crystal; system; method; remark; result
BuPO3H2 adsorbed on amorphous SiO2 with 4.1 OH per nm²; coverage 0.69 per nm², intact; r2SCAN+rVV10; "one small patch, and a learned potential made the glass; the surface is metastable, as it has a lower form"; "Bader net charge on the adsorbed molecule or its fragments 0.04 e; change in vacuum level on adsorption -0.12 eV"
reaction CH2FCH2F(g) → 2 CH2F(g); parent molecule: 1,2-difluoroethane; PBE0-D3(BJ)//ωB97X-D3(BJ); not checked against measurements; bond dissociation energy D_0 3.78 eV
In2O3(111) (bixbyite, hydroxylated, 3.4 bridging OH/nm²); "band of the Mo-Cl stretch of Cl bonded to Mo (mixed with the skeletal bend at Mo bonded to Cl and three O; one mode per cell) at the reacting site after the step O-H* + MoO2Cl2 → O-MoO2Cl* + HCl, cell area 1.8 nm²"; r2SCAN+rVV10; the product may have lower forms; "average bond length for the stretching mode 2.264 Å; axial component of the bond's Cartesian interatomic force constant 16.4 eV/Å²; weight of the assigned motion in the band 70 %"
gaseous SiF(OH)2⁻; singlet, anion of: fluorodihydroxosilicon; ωB97X-D3(BJ); -; "Si–F separation 1.714 Å; shortest distance from the central silicon atom to a ligand oxygen atom 1.722 Å; largest Si–O separation between centre and ligand 1.745 Å; minimum F-Si-O angle 94 °; largest fluorine–silicon–oxygen bond angle 99 °; O-Si-O bond angle 99 °"